DFT results

When a neutral Cd vacancy (VCd) (site 6 of 6) in Cd3SSe2 [Cm, #8] (36-atom cell) is calculated with r2SCAN+D4 (remark: doubtful: the moment doesn't fit the electron count, so bands are partly filled on this k-mesh), the net μ_spin per cell is 1.244 μ_B and the maximum atom-resolved spin moment is 0.264 μ_B.
We ran SCAN on nitratine (nitrate of soda) and found that its theoretical largest eigenvalue gap in the neighborhood of the Fermi level is 3.495 eV and its theoretical gap between the highest occupied and lowest unoccupied levels is 3.495 eV.